compound; symmetry; method; result; expt.
full-Heusler AuBa2Sb; -; r2SCAN+rVV10; "density 7.15 g/cm³; energy above competing phases 13 meV/atom; cohesive energy 3.87 eV/atom"; -
MnO4W; P2/c; r2SCAN+U; "density 7.23 g/cm³; energy above competing phases -96 meV/atom"; density 7.1 g/cm³ (huebnerite)
double perovskite Ba2FeO6Re; -; r²SCAN; "largest atomic moment 3.72 μB; magnetisation 0.27 T; size of the spin polarisation at Fermi level 100 %; lead of parallel spins over the best other order 58 meV per magnetic atom"; saturation moment per atom 0.304 μB (cubic double perovskite, polycrystal, low temperature)
B6Ni3Pt6Sr2; P6/mmm; r²SCAN; magnetic moment 0.00 μB per atom; -
S2Si; P41212; HSE06+D3; "computed least direct gap 3.86 eV; density 2.47 g/cm³; energy above competing phases 75 meV/atom"; S2Si (Ibam): density 2020 kg/m³ (298 K)
AlF6FeN2; Ima2; r2SCAN+U; formation energy -2.59 eV per atom; -
LiO4V3; I4/mmm; r2SCAN+rVV10; "density 5.14 g/cm³; energy above competing phases -15 meV/atom; cohesive energy 5.95 eV/atom"; -
NpGa2; P6/mmm; r²SCAN; magnetic moment 0.00 μB per atom; -